* amorphous SiO$_2$/largely crystalline HfO$_2$ with a mixed oxide layer of 75% Sc and 25% Gd: r2SCAN with HSE06's opening (remark: a learned potential made the glass; 4f levels left out) theoretical slab gap 5.007 eV